First-principles data

According to rev-vdW-DF2//r²SCAN+rVV10, C2H2 adsorbed on the α-quartz SiO2 (0001) surface (9.7 geminal silanols nm⁻²) (non-dissociative adsorption, θ = 0.70 nm⁻²) (remark: the same calculation in r2SCAN+rVV10 missed its lab check) has an adsorption energy, negative when adsorption is favourable of -0.20 eV. At the vdW-DF2 level, Co(CO)3(NO) on the Ru(0001) surface covered by one monolayer of H occupying fcc threefold hollows (non-dissociative adsorption, θ = 0.99 nm⁻²) (remark: not checked against measurements; at best metastable, as a reacted form is lower in r2SCAN+rVV10) shows an adsorption energy, negative when adsorption is favourable of -0.39 eV.